First-principles data

HSE06 predicts that Zn₂SiGePAs₃ (P1) (remark: doubtful: it includes the strain energy of another functional's geometry) has an energy relative to the composition-weighted average of Zn₂Si₂PAs₃ and Zn₂Ge₂PAs₃ in their C2 forms of 0.030 meV/atom.